LDA run on cesium rubidium phosphide (CsRb2P) in Fm-3m, #225 finished: directional harmonic mean hole mass ⟨1/m_h*⟩⁻¹ = 0.804 m_0